According to HSE06@PBE, CdSnO2 in Pmm2 (remark: doubtful: the step to a band edge, which was taken from another method's bands, may not hold here) has a theoretical smallest direct gap of 0.846 eV.

As measured, ZrO2 (baddeleyite, P21/c) has a formation enthalpy of -3.732 eV/atom. According to r²SCAN, cubic ZrO2 has a formation energy of -3.75 eV/atom.

At the GGA-PBE level, hexagonal K5NaSe3 in P-62m shows a volume of 37.7 Å³/atom.

At the RPBE level, BiGeSbTe4 in I-4m2 shows a volume of 34.7 Å³/atom.